Computed values

Task: estimate the HSE06 + transition-state theory with a kT/h prefactor result for V_O defect in the interface region of a-HfO$_2$ on a-SiO$_2$ (0.3 Å into the amorphous HfO2 from interface 1, total charge 0, reaction: the O vacancy + H2 → 2 H on its cations) (remark: one path at one site in one model; the H2 is bound to the site; not checked against measurements).
Answer: log10 of the zero-point-corrected reverse rate per second (at 125 °C) -3.9 and log10 of the zero-point-corrected reverse rate per second (at 400 °C) 3.2

Task: estimate the r²SCAN with half a core hole result for an O atom (neighbours Zn at 1.99 Å (which has 3 O), In at 2.08 Å (5 O), In at 2.11 Å (5 O), Zn at 2.42 Å (4 O); 2.39 Å from the defect) at an O vacancy (charge 0; the missing O was bonded to 1 In and 3 Zn; nearest metals Zn at 1.5 Å, Zn at 1.7 Å, Zn at 1.7 Å, Zn at 2.7 Å and In at 3.0 Å) in a-InZnO (In:Zn = 1:1) (1 eV broadening, energy scale calibrated to ZnO's measured peak) (remark: such values missed their lab check; a learned potential made the glass; it may ionize in a larger cell; includes a lasting rearrangement of the glass).
Answer: onset of the O K-edge absorption (where the cross-section reaches 0.25 Mb) 530.86 eV, centroid of the O K-edge absorption (over 528 to 548 eV) 538.21 eV, peak energy of the O K-edge absorption (1st of 2 peaks) 534.7 eV and peak energy of the O K-edge absorption (2nd of 2 peaks) 541.7 eV